DFT results

With r2SCAN+rVV10, we obtain for Si2H6 on F-terminated monoclinic ZrO2(-111), 18.0 F per nm² (coverage 0.75 per nm², intact) (remark: the surface is metastable, as it has a lower form) a shortest H_ads–Zr_surf bond distance of 2.31 angstrom, a largest change in Si-H bond length on adsorption of 0.015 angstrom and a largest-magnitude change in Si-Si bond length on adsorption (signed) of 0.002 angstrom.